monoclinic O₆Si₂Sn (space group C2, no. 5) by MACE-MPA-0 (machine-learned potential) → mean atomic volume 14.9 Å³ per atom
tetragonal hafnium tantalum carbide (Hf₂TaC₃) (space group I4/mmm, no. 139) by MACE-MPA-0 (machine-learned potential) → mean atomic volume 12.0 Å³ per atom
tetragonal zirconium scandium nitride (ZrScN₂) (space group P4/mmm, no. 123) by PBE → mean atomic volume 11.7 Å³ per atom
orthorhombic As₄GaIn₄Sb (space group Imm2, no. 44) by PBEsol → mean atomic volume 28.1 Å³ per atom